Calculated properties

1. Pd₃Sb₂Te₂ (R-3m): r²SCAN root-mean-square Fermi velocity 5.31 10⁵ m/s, plasma frequency along a 4.30 eV, plasma frequency along b 4.30 eV, plasma frequency along c 2.69 eV